When Ce₄HfO₁₀ (R3̄m) is calculated with DFT (r2SCAN), the energy separation between the two highest valence bands is 0.27 eV.
When Na₂Pb₃ZrS₆ (C2/m) is calculated with DFT (r2SCAN), the energy separation between the two highest valence bands is 0.71 eV.